[r2SCAN+rVV10 and r2SCAN] orthorhombic Ba2MgP2 (Cmc21): position of the strongest Raman peak = 89 1/cm, strongest Raman peak area as % of total spectral area = 35, Raman efficiency of the strongest peak = 1100 ×10⁻⁹ per cm per sr, combined scattering efficiency of all Raman-active modes = 3200 ×10⁻⁹ per cm per sr, average high-frequency dielectric constant ε∞ = 7.56
[DFT (r2SCAN)] tetragonal BiAlO3 (P4mm): position of the strongest Raman peak = 280 1/cm, strongest Raman peak area as % of total spectral area = 69, Raman efficiency of the strongest peak = 460 ×10⁻⁹ per cm per sr, combined scattering efficiency of all Raman-active modes = 670 ×10⁻⁹ per cm per sr, average high-frequency dielectric constant ε∞ = 5.22
[r2SCAN+rVV10 and r2SCAN] monoclinic MgGa2Te2Se2 (C2): position of the strongest Raman peak = 102 1/cm, strongest Raman peak area as % of total spectral area = 39, Raman efficiency of the strongest peak = 3900 ×10⁻⁹ per cm per sr, combined scattering efficiency of all Raman-active modes = 10000 ×10⁻⁹ per cm per sr, average high-frequency dielectric constant ε∞ = 6.87
[DFT (r2SCAN)] BaY2ZnO5 (Pnma): position of the strongest Raman peak = 412 1/cm, strongest Raman peak area as % of total spectral area = 9, Raman efficiency of the strongest peak = 15 ×10⁻⁹ per cm per sr, combined scattering efficiency of all Raman-active modes = 160 ×10⁻⁹ per cm per sr, average high-frequency dielectric constant ε∞ = 4.20
[DFT (r2SCAN)] monoclinic gold(III) phosphate (AuPO4) (C2/c): position of the strongest Raman peak = 396 1/cm, strongest Raman peak area as % of total spectral area = 30, Raman efficiency of the strongest peak = 990 ×10⁻⁹ per cm per sr, combined scattering efficiency of all Raman-active modes = 3300 ×10⁻⁹ per cm per sr, average high-frequency dielectric constant ε∞ = 3.87
[r2SCAN+rVV10 and r2SCAN] orthorhombic BaSrMgAs2 (Cmc21): position of the strongest Raman peak = 265 1/cm, strongest Raman peak area as % of total spectral area = 13, Raman efficiency of the strongest peak = 360 ×10⁻⁹ per cm per sr, combined scattering efficiency of all Raman-active modes = 2800 ×10⁻⁹ per cm per sr, average high-frequency dielectric constant ε∞ = 7.75
[DFT (r2SCAN)] rhombohedral silver hexafluoroarsenate(V) (AgAsF6) (R-3): position of the strongest Raman peak = 657 1/cm, strongest Raman peak area as % of total spectral area = 69, Raman efficiency of the strongest peak = 230 ×10⁻⁹ per cm per sr, combined scattering efficiency of all Raman-active modes = 320 ×10⁻⁹ per cm per sr, average high-frequency dielectric constant ε∞ = 2.23
[DFT (r2SCAN)] hexagonal HoCo3B2 (P6/mmm): position of the strongest Raman peak = 563 1/cm
[DFT (r2SCAN)] monoclinic Sr2ScSbO6: position of the strongest Raman peak = 778 1/cm, strongest Raman peak area as % of total spectral area = 27, Raman efficiency of the strongest peak = 76 ×10⁻⁹ per cm per sr, combined scattering efficiency of all Raman-active modes = 280 ×10⁻⁹ per cm per sr, average high-frequency dielectric constant ε∞ = 3.90
[DFT (r2SCAN)] tetragonal barium indium oxide (Ba2In2O5) (I-42m): position of the strongest Raman peak = 506 1/cm, strongest Raman peak area as % of total spectral area = 39, Raman efficiency of the strongest peak = 320 ×10⁻⁹ per cm per sr, combined scattering efficiency of all Raman-active modes = 810 ×10⁻⁹ per cm per sr, average high-frequency dielectric constant ε∞ = 4.14
[DFT (r2SCAN)] Sr3Ga3NbSi2O14 (P321): position of the strongest Raman peak = 548 1/cm, strongest Raman peak area as % of total spectral area = 20, Raman efficiency of the strongest peak = 43 ×10⁻⁹ per cm per sr, combined scattering efficiency of all Raman-active modes = 220 ×10⁻⁹ per cm per sr, average high-frequency dielectric constant ε∞ = 3.30
[DFT (r2SCAN)] trigonal Pb2(BO3)Br (P321): position of the strongest Raman peak = 73 1/cm, strongest Raman peak area as % of total spectral area = 51, Raman efficiency of the strongest peak = 380 ×10⁻⁹ per cm per sr, combined scattering efficiency of all Raman-active modes = 750 ×10⁻⁹ per cm per sr, average high-frequency dielectric constant ε∞ = 4.00
[r2SCAN+rVV10 and r2SCAN] triclinic BaAg2SiSe3S (P1): position of the strongest Raman peak = 269 1/cm, strongest Raman peak area as % of total spectral area = 30, Raman efficiency of the strongest peak = 1000 ×10⁻⁹ per cm per sr, combined scattering efficiency of all Raman-active modes = 3400 ×10⁻⁹ per cm per sr, average high-frequency dielectric constant ε∞ = 6.39
[DFT (r2SCAN)] C15 ZrCo2 (Fd-3m): position of the strongest Raman peak = 168 1/cm
[DFT (r2SCAN)] monoclinic calcium aluminum silicon nitride (CaAlSiN3) (P21): position of the strongest Raman peak = 318 1/cm, strongest Raman peak area as % of total spectral area = 17, Raman efficiency of the strongest peak = 16 ×10⁻⁹ per cm per sr, combined scattering efficiency of all Raman-active modes = 97 ×10⁻⁹ per cm per sr, average high-frequency dielectric constant ε∞ = 4.40
[DFT (r2SCAN)] Mg4P6ON12 (I-43m): position of the strongest Raman peak = 745 1/cm, strongest Raman peak area as % of total spectral area = 49, Raman efficiency of the strongest peak = 79 ×10⁻⁹ per cm per sr, combined scattering efficiency of all Raman-active modes = 160 ×10⁻⁹ per cm per sr, average high-frequency dielectric constant ε∞ = 3.64
[DFT (r2SCAN)] cubic YSc3O6 (Ia-3): position of the strongest Raman peak = 415 1/cm, strongest Raman peak area as % of total spectral area = 28, Raman efficiency of the strongest peak = 120 ×10⁻⁹ per cm per sr, combined scattering efficiency of all Raman-active modes = 430 ×10⁻⁹ per cm per sr, average high-frequency dielectric constant ε∞ = 4.15
[r2SCAN+rVV10 and r2SCAN] cubic Ag3TaSe4 (P-43m): position of the strongest Raman peak = 173 1/cm, strongest Raman peak area as % of total spectral area = 43, Raman efficiency of the strongest peak = 1200 ×10⁻⁹ per cm per sr, combined scattering efficiency of all Raman-active modes = 2700 ×10⁻⁹ per cm per sr, average high-frequency dielectric constant ε∞ = 5.17
[r2SCAN+rVV10 and r2SCAN] Rb2SiAs2 (Ibam): position of the strongest Raman peak = 61 1/cm, strongest Raman peak area as % of total spectral area = 29, Raman efficiency of the strongest peak = 700 ×10⁻⁹ per cm per sr, combined scattering efficiency of all Raman-active modes = 2400 ×10⁻⁹ per cm per sr, average high-frequency dielectric constant ε∞ = 5.48
[DFT (r2SCAN)] hexagonal YRh3Si2 (P6/mmm): position of the strongest Raman peak = 337 1/cm
[DFT (r2SCAN)] Sr3Mo2N6 (Imm2): position of the strongest Raman peak = 908 1/cm, strongest Raman peak area as % of total spectral area = 23, Raman efficiency of the strongest peak = 1500 ×10⁻⁹ per cm per sr, combined scattering efficiency of all Raman-active modes = 6400 ×10⁻⁹ per cm per sr, average high-frequency dielectric constant ε∞ = 6.39
[DFT (r2SCAN)] hexagonal BaSnGe3O9 (P-6c2): position of the strongest Raman peak = 504 1/cm, strongest Raman peak area as % of total spectral area = 32, Raman efficiency of the strongest peak = 92 ×10⁻⁹ per cm per sr, combined scattering efficiency of all Raman-active modes = 290 ×10⁻⁹ per cm per sr, average high-frequency dielectric constant ε∞ = 3.03
[DFT (r2SCAN)] fluorite-type PtSn2: position of the strongest Raman peak = 148 1/cm
[r2SCAN+rVV10 and r2SCAN] rhombohedral CdIn4P4Se (R3m): position of the strongest Raman peak = 301 1/cm, strongest Raman peak area as % of total spectral area = 29, Raman efficiency of the strongest peak = 720 ×10⁻⁹ per cm per sr, combined scattering efficiency of all Raman-active modes = 2500 ×10⁻⁹ per cm per sr, average high-frequency dielectric constant ε∞ = 9.11